First-principles data

At the r2SCAN meta-GGA level, monoclinic NaLiCoSnO$_{4}$ (P2/m) shows an energy of formation of -1.7 eV per atom. At the BLYP level, monoclinic Sr$_{2}$AgIn$_{3}$ (Cm) shows a calculated band gap of 0.0 eV. According to r2SCAN meta-GGA, monoclinic CsAuAlF$_{6}$ (C2) has a density of states within about 0.2 eV of the Fermi level of 0.609 states/eV per atom. At the DFT-LDA level, rhombohedral ordered Ga$_{0.5}$Al$_{0.5}$P$_{0.25}$Sb$_{0.75}$ (R3m) shows a density of states within about 0.2 eV of the Fermi level of 0.048 states/eV per atom. According to BEEF-vdW, orthorhombic HfZr$_{2}$NbN$_{4}$ (Pmmm) has a density of states within about 0.2 eV of the Fermi level of 0.341 states/eV per atom. According to r2SCAN meta-GGA, trigonal ordered Cd$_{0.5}$Mg$_{0.5}$S$_{0.5}$Se$_{0.5}$ (P3m1) has a lowest optical phonon at the zone centre (negative if imaginary) of 25.84 cm⁻¹. At the r2SCAN meta-GGA level, monoclinic Al$_{2}$TeS$_{2}$ (Cc) shows a mean electron mass of 0.43 electron masses. According to HSE06 hybrid DFT, monoclinic SrCu$_{2}$Sn$_{2}$ (C2/m) (+1% uniaxial deformation along [001]) has a density of states within about 0.2 eV of the Fermi level of 0.306 states/eV per atom, an energy relative to the unstrained cell of 0.936 meV/atom and a uniaxial stress, positive in tension of 1.347 GPa. At the HSE06 hybrid DFT level, tetragonal Ti$_{2}$AgZn (I4/mmm) shows a density of states within about 0.2 eV of the Fermi level of 0.891 states/eV per atom and a mean Fermi velocity of 4.395 10⁵ m/s. At the DFT (PBEsol) level, KCdYF6 (P312) shows a static permittivity of 6. According to r²SCAN+SOC, Ba2TiMnSe6 (P-3m1) (+2.25% biaxial strain in the (0001) plane, other dimensions held) (remark: not the ground state) has a net moment of 0.3 μB per atom. At the HSE06 hybrid DFT level, tetragonal ScPd$_{5}$As (P4/mmm) shows a calculated band gap of 0.0 eV.